1. Sc3AgIn2 [P-3m1, trigonal], Au-for-Ag substitution, 1 in 6: DFT (PBEsol) electronic DOS in a window of about ±0.4 eV centered on the Fermi energy 0.833 states/eV per atom
2. Sc4Ir2Si(0001) [R-3m, rhombohedral], 14.6 Å film: r2SCAN meta-GGA electronic DOS in a window of about ±0.2 eV centered on the Fermi energy 0.532 states/eV per atom
3. MgAg2I4 [I-42m, tetragonal]: PET-MAD-S 1.6 (machine-learned potential) volume per atom 38.0 Å³/atom
4. Y2Rh2In(010) [Immm, orthorhombic], 8.7 Å film: vdW-DF3-opt1 theoretical E_gap 0.00 eV
5. Ruddlesden–Popper antiperovskite Li7O2Br3, neutral O-site vacancy, 24-atom cell: DFT-LDA theoretical largest energy gap near the Fermi level 2.831 eV, theoretical gap between the highest occupied and lowest unoccupied levels 1.323 eV
6. ordered AlP0.8Sb0.2(010) [Cm, monoclinic], 7.9 Å film: HSE06 hybrid DFT theoretical Eg^dir 1.926 eV
7. L12 ZrAl3 [Pm-3m], neutral Zr-on-Al antisite, 32-atom cell: HSE06 hybrid DFT electronic DOS in a window of about ±0.4 eV centered on the Fermi energy 0.338 states/eV per atom
8. Co8BC3 [C2/m]: PBEsol+SOC magnetic moment 0.18 μB/atom
9. Li2TlCl3, (010)-oriented film, about 8 Å thick (on the ordered crystal's own axes), with Cs for the outermost Tl: optB88-vdW ionization potential 5.94 eV
10. Sc4Cu3AgO8 [Imm2, orthorhombic]: SevenNet-0 (machine-learned potential) volume per atom 13.3 Å³/atom
11. DySI [Pmmn, orthorhombic], freestanding sheet, 2 layers: rVV10 (remark: not the ground state; doubtful: the cells may be in different spin or electronic states, so their differences needn't come from the stated change) mean nearest-neighbour distance 2.842 Å
12. CaZr3N4 [P6_3/mmc, hexagonal], Ti-for-Zr substitution (site 2 of 2), 1 in 18: r2SCAN+SOC electronic DOS in a window of about ±0.4 eV centered on the Fermi energy 0.250 states/eV per atom
13. Ca3Cu8Ga3 [P-1, triclinic]: r2SCAN meta-GGA electronic DOS in a window of about ±0.4 eV centered on the Fermi energy 0.397 states/eV per atom
14. Ru4Cu3Al7 [P4/mmm, tetragonal]: PET-OMat-S (machine-learned potential) elastic stiffness constant C44 96.70 GPa, isotropic Poisson ratio (VRH) 0.261
15. CaMgF4 [C2/c, monoclinic], neutral Mg-site vacancy, 24-atom cell, from the pure elements: DFT (PBEsol) (remark: doubtful) formation energy 12.39 eV
16. Sc3Pd2Al2Ga2 [Pm, monoclinic]: HSE06 hybrid DFT ΔHf -0.91 eV atom⁻¹
17. Mg6In2N(111) [Fm-3m, cubic], 5.1 Å film: DFT (PBEsol) (remark: doubtful) electronic DOS in a window of about ±0.2 eV centered on the Fermi energy 0.492 states/eV per atom
18. Y2ZnMnO6 [C2/m, monoclinic]: HSE06 hybrid DFT cell length a 9.325 Å, cell parameter along the b axis 5.312 Å, lattice parameter c 5.349 Å
19. Ta5Ru6Pt [Immm]: DFT (PBEsol) lowest optical phonon frequency at Γ (imaginary shown as negative) 75.89 cm⁻¹
20. InGa3N4 [Pmm2], neutral Ga vacancy (site 1 of 2), 32-atom cell: r2SCAN meta-GGA net spin magnetisation per cell 3 μ_B, maximum atom-resolved spin moment 0.644 μ_B
21. MgCdSSe [Cm], (010) surface, 10.4 Å film: DFT-LDA ionization potential 6.14 eV
22. Sr6CSeCl6 [P4/mmm, tetragonal], neutral Cl-site vacancy (site 1 of 3), 28-atom cell, from the pure elements: r2SCAN meta-GGA formation energy 4.84 eV
23. Nb2Cu, (101)-oriented film, about 8 Å thick, with Ni for the outermost Cu: HSE06 hybrid DFT theoretical E_gap 0.00 eV
24. H-type La2Si2O7 [P-1, triclinic], neutral La-site vacancy (site 2 of 4), 44-atom cell: DFT (PBEsol) net spin magnetisation per cell 3 μ_B, maximum atom-resolved spin moment 0.430 μ_B